First-principles data

| formula | theory | remark | result |
|---|---|---|---|
| SrMg2N2(0001) [P-3m1]/ZnRh2O4(111) [Fd-3m] interface | r2SCAN+rVV10 | - | work of separation 2.53 J/m²; shortest distance across 2.01 Å; interface dipole -0.24 eV |
| RuB2(001) [Pmmn]/In2Si2O7(110) [C2/m] interface | r2SCAN+rVV10 | this method failed a lab check: work of separation | work of separation 1.83 J/m² |
| Ni3Sn4(001) [C2/m]/HfO2(100) [P42/nmc] interface | r2SCAN+rVV10 | this method failed a lab check: work of separation | work of separation 0.93 J/m² |
| Ag3Sn(100) [Pmmn]/SrZrN2(10-14) [R-3m] interface | r2SCAN+rVV10 | this method failed a lab check: work of separation | work of separation 0.96 J/m² |
| CoSi2(110) [Fm-3m]/BaTiO3(100) [Amm2] interface | r2SCAN+rVV10 | this method failed a lab check: work of separation | work of separation 1.22 J/m² |
| Ir(001)/ZrO2(111) (baddeleyite type) interface | r2SCAN+rVV10 | this method failed a lab check: a work of adhesion's change between two substrates | work of separation 1.63 J/m²; work of adhesion (at most twice the metal's surface energy) 1.63 J/m²; contact angle 123 degrees |
| TaSb2(001) [C2/m]/MgTe2O5(001) [Pbcn] interface | r2SCAN+rVV10 | this method failed a lab check: work of separation | work of separation 2.99 J/m² |
| Ca4P2O(001) [I4/mmm]/BN(0001) [P63/mmc] interface | r2SCAN+rVV10 | - | work of separation 0.34 J/m²; shortest distance across 3.07 Å; interface dipole 0.54 eV |
| Pca21 HfO2(100) on R-3 NiTiO3(10-11) | r2SCAN+rVV10 | - | work of separation 1.77 J/m²; shortest distance across 1.96 Å; interface dipole 0.96 eV |
| Ag(111)/calcium hexaboride-type LaB6(111) interface | r2SCAN+rVV10 | - | work of separation 1.38 J/m²; work of adhesion (at most twice the metal's surface energy) 1.38 J/m²; contact angle 84 degrees; spacing 2.14 Å |
| R-3m Sb(0001) on Pnma GeS(100) | r2SCAN+rVV10 | this method failed a lab check: work of separation | work of separation 0.35 J/m² |
| Ga2AsP(112) [P-4m2] [zincblende (110)]/Si3Ge(112) [P-4m2] [diamond structure (110)] interface | r2SCAN+rVV10 | - | work of separation 2.57 J/m²; shortest distance across 2.29 Å; interface dipole -0.17 eV |